Compound & Symmetry & Case & Method & Result \\
\hline
B-Ta$_{2}$O$_{5}$ & - & substitutional rhenium on the tantalum site ($\mathrm{Re_{Ta}}$) & r2SCAN with HSE06 band edges & number of unpaired electrons in the +2 charge state 0.00; number of unpaired electrons in the +1 charge state 1; number of unpaired electrons in the 0 charge state 2; number of unpaired electrons in the -1 charge state 3; number of unpaired electrons in the -2 charge state 2; number of unpaired electrons in the -3 charge state 1 \\
Na$_{2}$Ba$_{2}$UO$_{2}$S$_{4}$ & P$\bar{1}$ & substitutional fluorine on the sulfur site ($\mathrm{F_{S}}$), site 2i at 0.32 0.66 0.82 & DD-RSH-CAM & ε(+1/0) − E$_{v}$ 1.13 eV; E$_{c}$ − ε(+1/0) 2.53 eV \\